DFT results

With HISS, we obtain for H interstitial near the amorphous HfO2/amorphous In3GaZn2O8 interface (3.6 Å into the amorphous In3GaZn2O8 from interface 2, bonded to 1 O at charge +1, bonded to 1 Ga + 1 In at charge -1) (remark: one site in one model; one charge is only metastable; the glass itself may hold the carrier; its depth differs with its charge; the same calculation in HSE06 missed its lab check) a transition level above valence band of amorphous In3GaZn2O8 (+1/-1) of 3.91 eV.